Computed values

r2SCAN run on FrCuGaF6 in Imma finished: electron effective mass = 12.00 electron masses
r2SCAN run on orthorhombic GeRuS in Pmn2_1 finished: electron effective mass = 1.50 electron masses
r2SCAN run on K2CaTa2O7 in I4/mmm finished: electron effective mass = 0.47 electron masses
r2SCAN run on monoclinic CsK3Cd2Sn2 in Pm finished: electron effective mass = 0.57 electron masses
r²SCAN+rVV10 run on triclinic C32H30N4O10 in P-1 finished: electron effective mass = 4.70 electron masses
r²SCAN+rVV10 run on Tl2Cu(SeO3)2 in C2/m finished: electron effective mass = 8.70 electron masses
r²SCAN+rVV10 run on C15H12CrN2O2S2 in P-1 finished: electron effective mass = 7.20 electron masses
r2SCAN run on KLu(SO4)2 in R-3 finished: electron effective mass = 0.51 electron masses
r2SCAN run on rhombohedral SrTh(BO3)2 in R-3 finished: electron effective mass = 0.65 electron masses
r2SCAN run on triclinic Ba3Nb2O2(PO4)4 in P-1 finished: electron effective mass = 11.00 electron masses
r²SCAN+rVV10 run on monoclinic C16H12F4N2 in P2_1/c finished: electron effective mass = 2.80 electron masses
r2SCAN run on tetragonal LiCa2CuN2 in P4_2/mnm finished: electron effective mass = 0.87 electron masses
r2SCAN run on tetragonal Li7O2Cl3 in I4/mmm finished: electron effective mass = 0.58 electron masses
r²SCAN+rVV10 run on triclinic C20H26O16Zn2 in P-1 finished: electron effective mass = 4.30 electron masses
r²SCAN+U run on monoclinic sodium cobalt phosphate in P2_1/c finished: electron effective mass = 13.00 electron masses
r2SCAN run on paraelectric LN finished: electron effective mass = 0.65 electron masses